First-principles data

At the PET-OMat-S (machine-learned potential) level, TaNbP4 in Cm (-0.75% uniaxial strain along [100]) shows a V/N of 16.2 Å3/atom.
At the PET-OMat-S (machine-learned potential) level, cubic CsPbBr3 (+3% biaxial strain in the (111) plane, other dimensions held) (remark: without LO-TO splitting) shows an ω_max(Γ) of 52 cm^-1.